First-principles data

Q: What does PW6B95-D3(BJ)//ωB97X-D3(BJ) give for the gas-phase abstraction Co(acac)2 + H → Co(CH3C(O)CHC(CH2)O)(acac) + H2 (acac: acetylacetonate) (remark: the same calculation in ωB97M-V missed its lab check on transition metals' reaction enthalpies)?
A: The enthalpy of reaction at 298 K is -45.3 kJ mol⁻¹.